Simulation summary

[HSE06] silicon (Si), zinc–tellurium defect pair (Zn_Si–Te_Si), charge +1, spin 1/2, about Cs symmetry, nucleus: Si with 4 Si at 2.36 to 2.37 Å, 3.8 Å from the atom with the most spin, mean of 2 alike (remark: probably depends on the cell's size; the isotropic part lacks core polarization): isotropic ²⁹Si hyperfine parameter A_iso = -7.40 MHz, ²⁹Si anisotropic HFCC A_aniso (A∥ = A_iso + 2A_aniso) = -4.33 MHz
[PBEsol on HSE06 geometries] 3C-silicon carbide, molybdenum-on-silicon substitution, 3C polytype, charge 0, spin 1, about Td symmetry, nucleus: Si with 4 C at 1.88 to 1.89 Å, 6.17 Å from the atom with the most spin, mean of 12 alike (remark: the isotropic part lacks core polarization): isotropic ²⁹Si hyperfine parameter A_iso = -1.22 MHz, ²⁹Si anisotropic HFCC A_aniso (A∥ = A_iso + 2A_aniso) = -0.09 MHz
[DD-PBE0 on HSE06 geometries] beta-Si3N4 [P63/m], Tc on Si's site, charge -2, spin 1/2, about C1 symmetry, nucleus: Si with 4 N at 1.64 to 1.77 Å, 2.94 Å from the atom with the most spin (remark: the isotropic part lacks core polarization): isotropic ²⁹Si hyperfine parameter A_iso = -17.6 MHz, ²⁹Si anisotropic HFCC A_aniso (A∥ = A_iso + 2A_aniso) = -1.31 MHz